First-principles data

r2SCAN+rVV10 predicts that TlRbBr3 [Fm-3m] has a ΔHf of -1.2 eV atom⁻¹.
DFT-r2SCAN gives BaAc2PtO5 [Pnma] a ΔHf of -2.8 eV atom⁻¹.
DFT-r2SCAN predicts that BiCdSrH [P-3m1] has a ΔHf of -0.5 eV atom⁻¹.
DFT-HSE06 predicts that Mg7H10F4 [C2/m] has a ΔHf of -1.2 eV atom⁻¹.
DFT-r2SCAN predicts that CdPo [F-43m] has a ΔHf of -0.4 eV atom⁻¹.
r2SCAN+rVV10 predicts that SnCdTl2Se4 [I-42m] has a ΔHf of -0.6 eV atom⁻¹.
DFT-HSE06 predicts that AlCuSbI [R3m] has a ΔHf of -0.3 eV atom⁻¹.
DFT-r2SCAN predicts that GaCr3N [P-4m2] has a ΔHf of -0.4 eV atom⁻¹.
r2SCAN+U predicts that ZnF2 [Fm-3m] has a ΔHf of -2.5 eV atom⁻¹. Experiment gives ZnF2 (P42/mnm) a formation enthalpy of -764.4 kJ/mol (298 K, fluorine bomb calorimetry).
r2SCAN+rVV10 predicts that NaAgPb2Cl6 [R3] has a ΔHf of -1.4 eV atom⁻¹.
DFT-HSE06 predicts that AlTlTeO6 [P312] has a ΔHf of -1.5 eV atom⁻¹.
DFT-HSE06 predicts that rocksalt CaTe has a ΔHf of -1.8 eV atom⁻¹. In the lab, it shows a formation enthalpy of -263.6 kJ/mol (B1, 298.15 K).